DFT results

We ran HSE06 on the In-vacancy pair (In_Ga–Va_Ga) in hexagonal gallium mononitride (charge -1, spin 1, about Cs symmetry, nucleus: Ga with 4 N at 1.92 to 1.96 Å, 1.92 Å from the atom with the most spin, mean of 2 alike) and found that its nuclear quadrupole coupling constant (NQCC) of gallium-69 is 13.2 MHz, its η is 0.25, its atomic spin population (Voronoi partitioning) is -0.005 electrons, its s contribution to the site's PAW-sphere spin magnetisation is -0.006 electrons, its p-projected spin magnetization within the atom's PAW sphere is -0.011 electrons and its Nd↑ − Nd↓ in the atom's PAW sphere is 0.009 electrons.